Simulation summary

Compound; Space group; System; Method; Remark; Result
V3Si; Pm-3n; antisite disorder, long-range order parameter 0.75, where 1 is ordered and 0 random, atoms at rest, averaged over directions; r2SCAN + Kubo-Greenwood on PBEsol geometries; not checked against measurements; residual resistivity 112 μΩ cm
amorphous solid W₈₀C₂₀; -; melt-quenched, atoms at rest; LDA + Kubo-Greenwood on PBEsol geometries; "the same calculation in r2SCAN missed its lab check on glasses; a learned potential made the glass"; residual resistivity 139 μΩ cm
cubic ruthenium monosilicide (RuSi); Pm3̄m; randomly distributed Si_Ru substitutional defects, 6.1 per 100 lattice sites, or 12% of the Ru sites, atoms at rest, averaged over directions; r2SCAN + Kubo-Greenwood on PBEsol geometries; "not checked against measurements; many defects may have changed form on relaxing; not fully relaxed"; "residual resistivity 99.3 μΩ cm; residual resistivity per defect concentration 16 μΩ cm per % of sites"
cubic trinickel silicide (Ni₃Si); Pm3̄m; randomly located nickel vacancy defects (V_Ni), 5.8 per 100 lattice sites, or 8% of the Ni sites, atoms at rest, averaged over directions; LDA + Kubo-Greenwood on PBEsol geometries; "not checked against measurements; the extrapolation to zero broadening is over 20% unsure; may be somewhat high, as the method gives the perfect crystal a resistivity too; the host has few or slow carriers, so it may be off severalfold"; "residual resistivity 194 μΩ cm; residual resistivity per defect concentration 34 μΩ cm per % of sites"
tetragonal tungsten disilicide (WSi₂); I4/mmm; randomly distributed C_Si substitutional defects, 12.2 per 100 lattice sites, or 18% of the Si sites, atoms at rest, averaged over directions; PBEsol + Kubo-Greenwood; "not checked against measurements; the host has few or slow carriers, so it may be off severalfold; the lattice partly rebuilt itself on relaxing; a cell changed shape, which a film might not allow; some light atoms bonded to each other"; "residual resistivity 165 μΩ cm; residual resistivity per defect concentration 14 μΩ cm per % of sites"
cubic cobalt disilicide (CoSi₂); Fm3̄m; randomly distributed H interstitials, 12.1 per 100 lattice sites, atoms at rest, averaged over directions; LDA + Kubo-Greenwood on PBEsol geometries; "not checked against measurements; not fully relaxed"; "residual resistivity 15.2 μΩ cm; residual resistivity per defect concentration 1.3 μΩ cm per % of sites"
amorphous solid CuAl; -; melt-quenched, atoms at rest; PBEsol + Kubo-Greenwood; "the same calculation in r2SCAN missed its lab check on glasses; a learned potential made the glass"; residual resistivity 66.9 μΩ cm
hexagonal titanium (Ti); P6₃/mmc; randomly distributed Si_Ti substitutional defects, 3.1 per 100 lattice sites, atoms at rest, averaged over directions; PBEsol + Kubo-Greenwood; not checked against measurements; "residual resistivity 67.3 μΩ cm; residual resistivity per defect concentration 22 μΩ cm per % of sites"